First-principles data

When the band of the O-H stretch of hydrogen-bonded OH bonded to Si (one mode per cell) at the reacting site after the step Zr-O-H* + Hf(NMe2)4 → Zr-O-Hf(NMe2)3* + HNMe2 (earlier: ZrCl4 binds at O-H and loses Cl as HCl, then H2O replaces the grafted group's Cl with OH, releasing HCl (three times)) on α-cristobalite SiO2(101) with 4.9 single silanols per nm² (1.6 nm² cell) is calculated with r²SCAN+rVV10 (remark: not checked against measurements; the product may have lower forms), the infrared intensity per cell for polarization perpendicular to the surface is 1200 km/mol.

We ran rev-vdW-DF2 on the band of the In-O stretch of O bonded to In and Mo (2 modes per cell) at the reacting site after the step MoO2Cl2 → MoO2Cl* + Cl* on adsorbate-free bixbyite-structure In2O3(111) (1.8 nm² cell) (remark: not checked against measurements; other bonds also changed, which the equation doesn't show; the product may have lower forms; less sure, as it couples to atoms that were held) and found that its infrared intensity per cell for polarization perpendicular to the surface is 14 km/mol.

We ran DFT (PBEsol) on the band of the bend of OH bonded to Ga and In (mixed with the Ga-O stretch of OH bonded to Ga and In; the lower in wavenumber of 2 such; one mode per cell) at the reacting site after the step O-MoO2Cl* + H2O → O-MoO2(OH)* + HCl (earlier: MoO2Cl2 binds at O-H and loses Cl as HCl) on amorphous InGaZnO4 with a surface OH density of 6.9 nm⁻² (1.2 nm² cell) (remark: not checked against measurements; one small patch, and a learned potential made the glass; the product may have lower forms; rough, from few k-points) and found that its in-plane infrared intensity Ix + Iy per cell is 93 km/mol.

We ran DFT (PBEsol) on the band of the wag of NH2 bonded to two Hf (mixed with the twist of NH2 bonded to two Hf; one mode per cell) at the reacting site before the step N-H* + SiMe3(NMe2) → N-SiMe3* + HNMe2 on aminated monoclinic HfO2(001) with 3.8 bridging NH2 and 3.8 bridging OH per nm² (1.1 nm² cell) (remark: not checked against measurements) and found that its infrared intensity per cell for polarization perpendicular to the surface is 1.5 km/mol.

When the band of the bend of H bonded to Si and Sn (the higher in wavenumber of 2 such; one mode per cell) at the reacting site after the step SnH4(g) → SnH3* + H* (at neighbouring atoms of two dimers in one row (bare Si and bare Ge)) on clean, 2×1-reconstructed (001) face of silicon (2.4 nm² cell) is calculated with DFT (PBEsol) (remark: not checked against measurements; the product may have lower forms; rough, from few k-points), the in-plane infrared intensity Ix + Iy per cell is 35 km/mol.

When the band of the antisymmetric C-H stretch of CH3 bonded to Al (2 modes per cell) at the reacting site after the step AlMe2(OiPr) → AlMe(OiPr)* + Me* on bare Ru(0001) (1.0 nm² cell) is calculated with DFT (PBEsol) (remark: not checked against measurements; the product may have lower forms), the infrared intensity per cell for polarization perpendicular to the surface is 0.7 km/mol.

We ran rev-vdW-DF2 on the band of the O-H stretch of weakly hydrogen-bonded OH bonded to two Al (the lower in wavenumber of 2 such; one mode per cell) at the reacting site after the step O-SiMe3* + Al2Me6 → O-Al2Me5* + SiMe4 (earlier: SiMe3(NMe2) binds at O-H and loses NMe2 as HNMe2) on hydroxylated α-Al2O3(0001), with 15.3 bridging OH per nm² (1.4 nm² cell) (remark: not checked against measurements; the product may have lower forms) and found that its infrared intensity per cell for polarization perpendicular to the surface is 89 km/mol.

When the band of the symmetric C-H stretch of CH3 bonded to Si (one mode per cell) at the reacting site after the step SiMe3(NMe2) → SiMe3* + NMe2* on clean β-Si3N4(0001) surface (1.5 nm² cell) is calculated with DFT (PBEsol) (remark: not checked against measurements; the product may have lower forms), the infrared intensity per cell for polarization perpendicular to the surface is 0.7 km/mol.